First-principles data

Crystal	Symmetry	System	Functional	Remark	Result	measured
tetragonal Ti2Mn2Ir2AlGe	P-4m2	-	DFT-PBEsol	-	density of states within about 0.2 eV of the Fermi energy 0.703 states/eV per atom; spin polarisation of the electronic states near the Fermi level -48.82 %; largest on-site spin moment 0.409 μB	-
orthorhombic MoAu5	Cmmm	-	DFT-HSE06	not the ground state	density of states within about 0.2 eV of the Fermi energy 0.326 states/eV per atom; spin polarisation of the electronic states near the Fermi level -14.35 %; largest on-site spin moment 3.005 μB	-
orthorhombic MnFe2CoNi	Fmm2	uniaxially strained by -1% along [010]	vdW-DF2	-	calculated energy band gap 0.00 eV	-
TiBrI2	Ama2	+2% uniaxial strain along [010]	DFT (LDA)	doubtful: the k-mesh, or the interpolation on it, may be too coarse	density of states within about 0.2 eV of the Fermi energy 1.159 states/eV per atom; spin polarisation of the electronic states near the Fermi level 83.36 %; largest on-site spin moment 0.525 μB	-
cubic CrMn3	Pm-3m	-	MACE-MPA-0 (machine-learned potential)	-	ΔEf 0.05 eV/atom	-
tetragonal CsMg4SbBi2	P4/mmm	-	DFT (LDA)	-	Debye temperature from elastic constants 197.4 K	-
rhombohedral Ti2V2C3	R3m	(0001) biaxial strain, ε = -1%	WC	-	density of states within about 0.2 eV of the Fermi energy 0.478 states/eV per atom	-
KUF6	R-3	-	LDA+U	doubtful	C44 5.90 GPa; Hill-averaged Poisson ratio 0.293; polycrystalline longitudinal sound velocity 2.749 km s⁻¹; polycrystalline transverse sound velocity 1.486 km s⁻¹; Debye temperature from elastic constants 203.2 K	-
anatase titanium(IV) oxide	-	-	DFT-r2SCAN	-	G_Hill 63.08 GPa; E_Hill 171.0 GPa; total-energy difference E − E_Pbcn -6.96 meV per atom; Hill-averaged Poisson ratio 0.355; polycrystalline longitudinal sound velocity 8.538 km s⁻¹	TiO2 (phase not stated): shear modulus 115 GPa, longitudinal speed of sound 9.15 km/s (298 K); TiO2 (rutile, P42/mnm): Young's modulus 290 GPa, Poisson's ratio 0.27
monoclinic Ti2Nb4Ni9	C2/m	-	DFT-r2SCAN	-	ΔEf -0.17 eV/atom	-
cubic Rh2CuGe	Fm-3m	-	rSCAN	-	density of states within about 0.2 eV of the Fermi energy 0.369 states/eV per atom; ⟨vF⟩ 5.483 10⁵ m/s	-
K2PtCl6-type Rb2MoBr6	-	-	DFT-r2SCAN	-	net spin moment 0.22 Bohr magnetons per atom	-
tetragonal TiFe3Cd2	P4/mmm	-	PET-OMat-S (machine-learned potential)	-	lowest zone-centre optic mode frequency (negative when imaginary) 82.16 cm⁻¹	-
As2S2Se	R3m	-0.5% biaxial strain in the (0001) plane	LAK	-	calculated minimum direct band gap 1.127 eV	-
monoclinic MnIr2	C2/m	-	DFT-r2SCAN	not the ground state; doubtful	volume 13.0 Å³/atom	-
tetragonal La2FeO4	I4/mmm	-	DFT-PBEsol	-	volume 13.0 Å³/atom	-
trigonal Ga2SbNAs2	P3m1	-	DFT (LDA)	-	density of states within about 0.4 eV of the Fermi energy 0.288 states/eV per atom	-
rhombohedral ordered In0.25Ga0.75S	R3m	8 GPa	r²SCAN+D3(BJ)	-	volume 19.7 Å³/atom	-
trigonal ruthenium diselenide	P-3m1	-	rev-vdW-DF2	-	density of states within about 0.2 eV of the Fermi energy 1.288 states/eV per atom; ⟨vF⟩ 2.744 10⁵ m/s; G_Hill 18.83 GPa; E_Hill 51.43 GPa; E − E_pyrite 284.1 meV per atom; Hill-averaged Poisson ratio 0.366	-
trigonal ordered W0.75Mo0.25Se0.5Te1.5	P3m1	-	r²SCAN+rVV10	-	length of lattice vector a 3.479 angstrom; unit-cell edge length c 27.97 angstrom; mass per unit volume 8.897 g/cm^3; average nearest-neighbour interatomic distance 2.679 angstrom	-
Al5Te6	C2/m	-	DFT-PBEsol	without LO-TO splitting	highest-frequency Γ mode without LO–TO splitting 298 cm⁻¹	-
cubic VCu7	Fm-3m	-	HISS	-	calculated energy band gap 0.00 eV	-
orthorhombic YSc3In2N6	Amm2	(001) biaxial strain, ε∥ = -3.6%, ε⊥ = 0	DFT-PBEsol	-	calculated minimum direct band gap 0.714 eV	-
hexagonal ScNiGa	P-62m	uniaxially strained by +3% along [1-100]	DFT-r2SCAN	-	density of states within about 0.2 eV of the Fermi energy 0.723 states/eV per atom; applied uniaxial stress (σ > 0 for tension) 3.311 GPa	-